| compound | case | theory | remark | average phonon-defect scattering rate at 2 THz [ns⁻¹] | average phonon-defect scattering rate at 3 THz [ns⁻¹] | average phonon-defect scattering rate at 4 THz [ns⁻¹] | average phonon-defect scattering rate at 6 THz [ns⁻¹] | average phonon-defect scattering rate at 8 THz [ns⁻¹] | average phonon-defect scattering rate at 12 THz [ns⁻¹] |
|---|---|---|---|---|---|---|---|---|---|
| β-silicon carbide | Ni<sub>Si</sub> defect, q = -1, S = 3/2, without phonon–carrier scattering, n<sub>def</sub> = 1×10²⁰ cm⁻³ | r²SCAN + T-matrix and Boltzmann transport | this method missed its lab check on dopants that give free carriers; the defect's scattering is probably a little low; leaves out scattering by the defect's spin or reorientation | 0.15 | 1.1 | 6.3 | 290 | 88 | 83 |